1. monoclinic AlWO4 (C2/m), under biaxial strain of +2% in the (001) plane: r2SCAN meta-GGA (remark: without LO-TO splitting) highest optical phonon frequency at Γ 874 cm^-1
2. hexagonal PtAu (P-6m2): N12 (remark: without LO-TO splitting) highest optical phonon frequency at Γ 126 cm^-1
3. monoclinic ScLuO3 (P2_1/m): DFT (PBEsol) (remark: without LO-TO splitting) highest optical phonon frequency at Γ 602 cm^-1
4. Zn4AuCu (P4/mmm): PET-MAD-S 1.6 (machine-learned potential) (remark: without LO-TO splitting) highest optical phonon frequency at Γ 192 cm^-1